DFT results

Calculations on Al5P3Sb2 in R3m with r²SCAN yield a density of 3.281 g/cm³, a mean distance to the nearest neighbour of 2.430 Å, a lattice constant a of 4.063 Å, a lattice constant c of 50.05 Å and a mean distance from the Al site to its 4 nearest neighbours of 2.497 Å.
Calculations on AgGaGe5 in P4/mmm with r²SCAN yield a density of 6.602 g/cm³, a mean distance to the nearest neighbour of 2.805 Å, a lattice constant a of 4.061 Å, a lattice constant c of 8.248 Å and a mean distance from the Ge site to its first shell of neighbours of 2.923 Å.
Calculations on the potassium sodium arsenide KNa2As in Fm-3m with PBEsol yield a density of 2.700 g/cm³, a mean distance to the nearest neighbour of 3.173 Å, a lattice constant a of 7.329 Å and a mean distance from the As site to its 8 nearest neighbours of 3.173 Å.
With r²SCAN, we obtain for RhCuAl6 intermetallic in Cmmm a density of 4.633 g/cm³, a mean distance to the nearest neighbour of 2.632 Å, a lattice constant a of 5.509 Å, a lattice constant b of 15.24 Å, a lattice constant c of 2.803 Å and a mean distance from the Rh site to its 12 nearest neighbours of 2.653 Å.
With HSE06, we obtain for FeSi-type RuSi in P213 (+1.5% strain applied along the [001] axis) a density of 8.308 g/cm³, a mean distance to the nearest neighbour of 2.365 Å, a shortest distance from Ru to its first shell of neighbours of 2.365 Å, a longest distance from Ru to its first shell of neighbours of 2.880 Å and a mean transverse strain of -0.493 %. Experimentally, unstrained RuSi (FeSi type, P213) has a density of 8.25 g/cm³.
Calculations on Hf3TiRh2 intermetallic in P4/mmm with PBEsol yield a density of 12.49 g/cm³, a mean distance to the nearest neighbour of 2.810 Å, a lattice constant a of 3.250 Å, a lattice constant c of 9.938 Å and a mean distance from the Ti site to its 14 nearest neighbours of 3.079 Å.
Calculations on Mg3Y6CuNi2 in Cmmm with r²SCAN yield a density of 4.566 g/cm³, a mean distance to the nearest neighbour of 3.040 Å, a lattice constant a of 4.880 Å, a lattice constant b of 14.60 Å, a lattice constant c of 8.035 Å and a mean distance from Cu to its 8 nearest neighbours of 2.950 Å.
Calculations on Cr2Pt3 intermetallic in I4/mmm with PBEsol yield a density of 16.95 g/cm³, a mean distance to the nearest neighbour of 2.592 Å, a lattice constant a of 2.660 Å, a lattice constant c of 19.09 Å and a mean distance from the Cr site to its 12 nearest neighbours of 2.637 Å.
With r²SCAN, we obtain for Ni7Cu intermetallic in Fm-3m a density of 9.286 g/cm³, a mean distance to the nearest neighbour of 2.466 Å, a lattice constant a of 6.975 Å and a mean distance from the Ni site to its 12 nearest neighbours of 2.466 Å.
With r²SCAN, we obtain for B2 RhZr a density of 9.139 g/cm³, a mean distance to the nearest neighbour of 2.840 Å, a lattice constant a of 3.280 Å and a mean distance from the Zr site to its 8 nearest neighbours of 2.840 Å. In experiments on it, a = 3.255 Å (CsCl-type, high-temperature form).
Calculations on the lanthanum platinum aluminum boride LaPt2Al2B in P4/mmm with r²SCAN yield a density of 9.329 g/cm³, a mean distance to the nearest neighbour of 2.426 Å, a lattice constant a of 4.335 Å, a lattice constant c of 5.626 Å and a mean distance from the Pt site to its 2 nearest neighbours of 2.167 Å.
Calculations on Pb4Ge3Sn in Cm with r²SCAN yield a density of 7.811 g/cm³, a mean distance to the nearest neighbour of 2.784 Å, a lattice constant a of 17.60 Å, a lattice constant b of 3.228 Å, a lattice constant c of 8.727 Å and a β of the conventional cell of 91.77 °.